Simulation summary

When a Zn atom (bonded to 3 O and 1 H; to 4 O without the defect; 1.51 Å from the defect) at an O vacancy holding one H (charge -1; as H on metal; the missing O was bonded to 2 In and 2 Zn; nearest metals Zn at 1.5 Å, In at 1.7 Å, Zn at 2.1 Å, In at 2.5 Å and In at 3.5 Å) in amorphous In-Ga-Zn oxide (In:Ga:Zn = 2:1:3) is calculated with LAK on r2SCAN geometries (remark: such values missed their lab check; a learned potential made the glass; it may ionize in a larger cell; metals trap two of the electrons, and in HSE06 such forms are almost never as stable as charge +1), the quadrupole coupling C_Q of ⁶⁷Zn is 25.8 MHz.